DFT results

sodium lanthanum oxide (#166) by HSE06@PBE → calculated smallest direct gap 5.934 eV
TiReS₄, sheet by DFT-PBE → mean distance to the nearest neighbour 2.394 Å, height between the outermost atoms 3.087 Å, lattice constant a 3.202 Å, lattice constant b 5.642 Å, mean distance from the Ti site to its 6 nearest neighbours 2.428 Å